An ordered alloy with nickel at a site fraction x = 1/16 on the copper sublattice of Cu (space group Fm-3m) (Cu<sub>15</sub>Ni, no net charge, symmetry Im-3m, stretched along [110], other stresses zero) was studied in r²SCAN, where its distance between the Cu-Cu neighbours that the load stretches most (at 0% tensile strain) equals 2.529 Å, its distance between the Cu-Cu neighbours that the load stretches most (at 1% tensile strain) equals 2.556 Å, its distance between the Cu-Cu neighbours that the load stretches most (at 2.5% tensile strain) equals 2.595 Å, its distance between the Cu-Cu neighbours that the load stretches most (at 5% tensile strain) equals 2.660 Å, its distance between the Cu-Cu neighbours that the load stretches most (at 6.2% tensile strain) equals 2.692 Å and its distance between the Cu-Cu neighbours that the load stretches most (at 7.5% tensile strain) equals 2.724 Å.